Simulation summary

| formula | space group | system | theory | remark | surface energy [J/m²] |
|---|---|---|---|---|---|
| monoclinic IrAl31Bi16Sb16 | C2, no. 5 | (210) facet | r²SCAN+rVV10 | - | 0.66 |
| Nb2Ir2GeSi | P21/c | (221) surface | DFT (r2SCAN) | - | 2.17 |
| LuSc3Mn4Si4 | Pm | (10-1) surface | DFT (r2SCAN) | - | 1.65 |
| hexagonal Ta2Mn3Ru | P6_3/mmc, no. 194 | (11-20) facet | DFT (r2SCAN) | - | 2.66 |
| Rh2HfAl | I4/mmm | (102) surface | DFT (r2SCAN) | - | 2.22 |
| orthorhombic BaGa2B2O7 | Cmcm, no. 63 | (131) facet | DFT (r2SCAN) | - | 1.03 |
| MgS | F-43m | (110) surface | DFT (r2SCAN) | - | 0.67 |
| γ-Ti3O5 | C2/c | (11-2) surface | r²SCAN+rVV10 | perhaps lowered by a distortion | 1.37 |
| triclinic CuV2O6 | P-1, no. 2 | (100) facet | DFT (r2SCAN) | - | 0.54 |
| Ta4AlC3 MAX phase | - | (10-10) facet | DFT (r2SCAN) | - | 2.17 |
| tetragonal CaAg2Bi2 | P4/nmm, no. 129 | (112) facet | r²SCAN+rVV10 | - | 0.58 |
| orthorhombic Mo2RuB2 | Pnnm, no. 58 | (121) facet | DFT (r2SCAN) | - | 3.08 |
| orthorhombic LuVO3 | Pnma, no. 62 | (121) facet | r²SCAN+U | - | 1.50 |
| Sr8BiZr7O24 | P-1 | (001) surface | DFT (r2SCAN) | - | 1.09 |
| triclinic ZrBe8Sn7As12P4 | P1, no. 1 | (021) facet | DFT (r2SCAN) | may be polar | 0.94 |
| orthorhombic CaLaGe3 | Cmcm, no. 63 | (131) facet | DFT (r2SCAN) | - | 0.58 |
| tetragonal Ag2BeGeS4 | I-42m, no. 121 | (110) facet | DFT (r2SCAN) | - | 0.40 |
| monoclinic Ba2PbO3 | P2_1/c, no. 14 | (100) facet | DFT (r2SCAN) | - | 0.32 |
| tetragonal ordered Ta0.6Nb0.4 | I4/mmm, no. 139 | (001) facet | r²SCAN+rVV10 | - | 2.84 |
| tetragonal TlBrF | P4/mbm, no. 127 | (112) facet | r²SCAN+rVV10 | perhaps lowered by a distortion | 0.25 |
| tetragonal VSbO4 | I4_1md, no. 109 | (101) facet | DFT (r2SCAN) | - | 0.75 |
| tetragonal ThIr2Si2 | I4/mmm, no. 139 | (103) facet | DFT (r2SCAN) | - | 1.67 |
| orthorhombic CaTi2O4 | Cmcm, no. 63 | (110) facet | DFT (PBEsol) | - | 1.36 |
| orthorhombic Lu2Cu2O5 | Pna2_1, no. 33 | (001) facet | DFT (r2SCAN) | - | 1.17 |